DFT results

We ran r2SCAN ΔSCF on r2SCAN+rVV10 geometries on a Si atom (in C7H18NSi, which has no bond to the surface; bonded to N and 3 C) of reacted trimethyl(pyrrolidino)silane (turned into C7H18NSi (with H from the slab, with no bond to the surface)) on OH-terminated amorphous SiO₂ (4.1 OH nm⁻²) (θ = 0.69 nm⁻²) (remark: its lab check passed, but had no case like this; one small patch, and a learned potential made the glass; the surface is metastable, as it has a lower form; other products may be lower) and found that its Si 2p3/2 core ionization energy (relative to the vacuum level of the surface with no adsorbate, calibrated using one experimental peak) is 107.03 eV, its ΔBE(Si 2p3/2) vs. the substrate peak is -1.83 eV, its initial-state part of BE(Si 2p3/2) − BE(substrate Si 2p3/2) is -1.54 eV and its relaxation contribution to the Si 2p3/2 chemical shift with respect to the substrate peak is -0.29 eV. We ran PBEsol ΔSCF on r2SCAN+rVV10 geometries on a surface Si atom (bonded to 3 Si, and to C of the adsorbate; 0.4 Å below the adsorbate-free surface's top heavy atom; one of 2 alike) beside intact adsorbed CH2 on bare Si(100), with buckled dimers (p(2×2)) (coverage 0.85 per nm²) and found that its Si 2p3/2 core ionization energy (relative to the vacuum level of the surface with no adsorbate, calibrated using one experimental peak) is 104.20 eV and its ΔBE(Si 2p3/2) vs. the substrate peak is -0.14 eV.